Computed values

Al2NP (11-20) surface (space group P3m1), 5.2 Å film by GGA-PBEsol => IP 5.4 eV
alpha-GeTe (11-20) surface (space group R3m), 16.9 Å film by GGA-PBE => IP 4.8 eV
chalcopyrite CuGaS2 (110) surface (space group I-42d), 7.5 Å film by PBEsol+D3 => IP 5.4 eV
zinc-blende BeS (space group F-43m), (110) surface, 5.2 Å film by GGA-PBEsol => IP 6.5 eV
Cd2MgS3 (11-20) surface (space group P3m1), 6.1 Å film by GGA-PBEsol => IP 6.0 eV
ordered SnS0.5Se0.5 (space group Pmc21), 2D slab, 1 layer by rev-vdW-DF2 => IP 4.6 eV
WMoSTe3 (space group C2/m), sheet, 2 layers by DFT-LDA => IP 5.4 eV
ordered PbS0.5Te0.5 (11-20) surface (space group R-3m), 8.9 Å film by r²SCAN => IP 4.8 eV
ordered Cd0.5Hg0.5Te (11-20) surface (space group R3m), 7.1 Å film by rSCAN => IP 5.4 eV
CsSbF6 (11-20) surface (space group R-3), 11.3 Å film by optB88-vdW => IP 9.6 eV
ordered CuCl0.5Br0.5 (010) surface (space group Pmc21), 19.8 Å film by DFT-LDA => IP 5.2 eV
Si3H, 2D slab, with F for the outermost H by DFT-LDA => IP 6.6 eV